At the r²SCAN+rVV10 level, Eu4OBr6 (P63mc) shows a rms displacement along one axis at 298 K (Eu) of 0.120 Å, a rms displacement along one axis at 298 K (O) of 0.107 Å and a rms displacement along one axis at 298 K (Br) of 0.129 Å. At the r²SCAN+U level, Mg1 Mn3 O7 (R-3) shows a rms displacement along one axis at 298 K (Mg) of 0.083 Å, a rms displacement along one axis at 298 K (Mn) of 0.067 Å and a rms displacement along one axis at 298 K (O) of 0.079 Å. According to r²SCAN+rVV10, I4 Pb1 Sr4 (C2/m) has a rms displacement along one axis at 298 K (Sr) of 0.138 Å, a rms displacement along one axis at 298 K (Pb) of 0.124 Å and a rms displacement along one axis at 298 K (I) of 0.155 Å. At the r²SCAN+rVV10 level, β-CuI (P-3m1) shows a rms displacement along one axis at 298 K (Cu) of 0.167 Å and a rms displacement along one axis at 298 K (I) of 0.135 Å. At the DFT (r2SCAN) level, P2 S8 Zn3 (P-4n2) shows a rms displacement along one axis at 298 K (Zn) of 0.114 Å, a rms displacement along one axis at 298 K (P) of 0.093 Å and a rms displacement along one axis at 298 K (S) of 0.111 Å. At the DFT (r2SCAN) level, Ag1 F6 Mg1 Rh1 (P-31c) shows a rms displacement along one axis at 298 K (Ag) of 0.121 Å, a rms displacement along one axis at 298 K (Mg) of 0.111 Å, a rms displacement along one axis at 298 K (Rh) of 0.099 Å and a rms displacement along one axis at 298 K (F) of 0.131 Å. At the DFT (r2SCAN) level, GdBiO4 (P21/c) shows a rms displacement along one axis at 298 K (Gd) of 0.071 Å, a rms displacement along one axis at 298 K (Bi) of 0.060 Å and a rms displacement along one axis at 298 K (O) of 0.088 Å. According to r²SCAN+U, F1 Mn3 O12 Sr5 (P6₃/m) has a rms displacement along one axis at 298 K (Sr) of 0.095 Å, a rms displacement along one axis at 298 K (Mn) of 0.079 Å, a rms displacement along one axis at 298 K (O) of 0.117 Å and a rms displacement along one axis at 298 K (F) of 0.148 Å. According to r²SCAN+U, beta-MnTe₂O₅ has a rms displacement along one axis at 298 K (Mn) of 0.094 Å, a rms displacement along one axis at 298 K (Te) of 0.091 Å and a rms displacement along one axis at 298 K (O) of 0.121 Å. At the DFT (r2SCAN) level, N2 Y1 Zr1 (R-3m) shows a rms displacement along one axis at 298 K (Y) of 0.054 Å, a rms displacement along one axis at 298 K (Zr) of 0.055 Å and a rms displacement along one axis at 298 K (N) of 0.064 Å. At the DFT (r2SCAN) level, Nb2V2C3 (C2/m) shows a rms displacement along one axis at 298 K (Nb) of 0.052 Å, a rms displacement along one axis at 298 K (V) of 0.053 Å and a rms displacement along one axis at 298 K (C) of 0.059 Å. At the r²SCAN+rVV10 level, Al1 As1 S1 Si1 (P3m1) shows a rms displacement along one axis at 298 K (Al) of 0.105 Å, a rms displacement along one axis at 298 K (Si) of 0.102 Å, a rms displacement along one axis at 298 K (As) of 0.103 Å and a rms displacement along one axis at 298 K (S) of 0.105 Å. According to DFT (r2SCAN), Ga1 O6 Sm3 (Cmc2₁) has a rms displacement along one axis at 298 K (Sm) of 0.066 Å, a rms displacement along one axis at 298 K (Ga) of 0.068 Å and a rms displacement along one axis at 298 K (O) of 0.079 Å. At the DFT (r2SCAN) level, Au2 O4 Pd1 (P4/ncc) shows a rms displacement along one axis at 298 K (Pd) of 0.063 Å, a rms displacement along one axis at 298 K (Au) of 0.064 Å and a rms displacement along one axis at 298 K (O) of 0.087 Å. According to r²SCAN+U, Bi1 Mg2 Mn1 O6 (R3) has a rms displacement along one axis at 298 K (Bi) of 0.063 Å, a rms displacement along one axis at 298 K (Mg) of 0.071 Å, a rms displacement along one axis at 298 K (Mn) of 0.055 Å and a rms displacement along one axis at 298 K (O) of 0.074 Å. At the r²SCAN+U level, Ca1 Co1 F7 Sr1 (Pnma) shows a rms displacement along one axis at 298 K (Sr) of 0.101 Å, a rms displacement along one axis at 298 K (Ca) of 0.092 Å, a rms displacement along one axis at 298 K (Co) of 0.085 Å and a rms displacement along one axis at 298 K (F) of 0.133 Å. At the r²SCAN+rVV10 level, TcCl3 (C2/m) shows a rms displacement along one axis at 298 K (Tc) of 0.095 Å and a rms displacement along one axis at 298 K (Cl) of 0.116 Å. According to DFT (r2SCAN), SrGaPO (P63mc) has a rms displacement along one axis at 298 K (Sr) of 0.093 Å, a rms displacement along one axis at 298 K (Ga) of 0.085 Å, a rms displacement along one axis at 298 K (P) of 0.083 Å and a rms displacement along one axis at 298 K (O) of 0.093 Å. At the DFT (r2SCAN) level, D8₈ Mn₅Si₃ shows a rms displacement along one axis at 298 K (Mn) of 0.070 Å and a rms displacement along one axis at 298 K (Si) of 0.070 Å. According to DFT (r2SCAN), Ag1 O13 Sb5 (Cmcm) has a rms displacement along one axis at 298 K (Ag) of 0.168 Å, a rms displacement along one axis at 298 K (Sb) of 0.058 Å and a rms displacement along one axis at 298 K (O) of 0.083 Å. At the r²SCAN+rVV10 level, Au1 Rb1 Te1 (Pmma) shows a rms displacement along one axis at 298 K (Rb) of 0.170 Å, a rms displacement along one axis at 298 K (Au) of 0.149 Å and a rms displacement along one axis at 298 K (Te) of 0.147 Å. According to DFT (r2SCAN), ZrNbO4F (P2221) has a rms displacement along one axis at 298 K (Zr) of 0.066 Å, a rms displacement along one axis at 298 K (Nb) of 0.064 Å, a rms displacement along one axis at 298 K (O) of 0.098 Å and a rms displacement along one axis at 298 K (F) of 0.116 Å. According to r²SCAN+U+rVV10, Br1 Cr1 O3 Sr2 (P4/nmm) has a rms displacement along one axis at 298 K (Sr) of 0.080 Å, a rms displacement along one axis at 298 K (Cr) of 0.064 Å, a rms displacement along one axis at 298 K (O) of 0.088 Å and a rms displacement along one axis at 298 K (Br) of 0.098 Å. According to DFT (r2SCAN), Mg6CdZnO8 (P4/mmm) has a rms displacement along one axis at 298 K (Mg) of 0.070 Å, a rms displacement along one axis at 298 K (Cd) of 0.060 Å, a rms displacement along one axis at 298 K (Zn) of 0.069 Å and a rms displacement along one axis at 298 K (O) of 0.071 Å. At the r²SCAN+rVV10 level, ordered Mg₀.₅Zn₀.₅Se (Pmn2₁) shows a rms displacement along one axis at 298 K (Mg) of 0.126 Å, a rms displacement along one axis at 298 K (Zn) of 0.123 Å and a rms displacement along one axis at 298 K (Se) of 0.112 Å. At the DFT (r2SCAN) level, gamma-TiAl (P4/mmm) shows a rms displacement along one axis at 298 K (Ti) of 0.071 Å and a rms displacement along one axis at 298 K (Al) of 0.074 Å. According to DFT (r2SCAN), Cu2 S4 Ti1 Zn1 (I-42m) has a rms displacement along one axis at 298 K (Cu) of 0.129 Å, a rms displacement along one axis at 298 K (Zn) of 0.117 Å, a rms displacement along one axis at 298 K (Ti) of 0.094 Å and a rms displacement along one axis at 298 K (S) of 0.103 Å. According to r²SCAN+rVV10, C7H2NBr2Cl (P21/m) has a rms displacement along one axis at 298 K (C) of 0.156 Å, a rms displacement along one axis at 298 K (H) of 0.213 Å, a rms displacement along one axis at 298 K (N) of 0.198 Å, a rms displacement along one axis at 298 K (Br) of 0.177 Å and a rms displacement along one axis at 298 K (Cl) of 0.174 Å. At the r²SCAN+rVV10 level, Al1 Ga1 Mg1 Se4 (I-4) shows a rms displacement along one axis at 298 K (Mg) of 0.119 Å, a rms displacement along one axis at 298 K (Ga) of 0.103 Å, a rms displacement along one axis at 298 K (Al) of 0.106 Å and a rms displacement along one axis at 298 K (Se) of 0.106 Å. At the r²SCAN+U level, FeS2O6 (P-1) shows a rms displacement along one axis at 298 K (Fe) of 0.102 Å, a rms displacement along one axis at 298 K (S) of 0.106 Å and a rms displacement along one axis at 298 K (O) of 0.129 Å. According to r²SCAN+U, Ba3 Cr1 O9 Sn2 (C2/m) has a rms displacement along one axis at 298 K (Ba) of 0.070 Å, a rms displacement along one axis at 298 K (Cr) of 0.057 Å, a rms displacement along one axis at 298 K (Sn) of 0.050 Å and a rms displacement along one axis at 298 K (O) of 0.082 Å. At the r²SCAN+U level, Ge1 In2 Ni1 O6 (R3) shows a rms displacement along one axis at 298 K (Ni) of 0.066 Å, a rms displacement along one axis at 298 K (In) of 0.063 Å, a rms displacement along one axis at 298 K (Ge) of 0.057 Å and a rms displacement along one axis at 298 K (O) of 0.070 Å.